Computed values

Compound	Symmetry	Theory	Highest long-lived on-site d-electron moment in the paramagnetic (PM) phase [Bohr magnetons]	Highest instantaneous on-site magnetic moment of the d electrons [Bohr magnetons]	Mass enhancement m*/m
HfTi₂N	Cmmm, #65	PBEsol+DMFT	0.077	1.572	1.120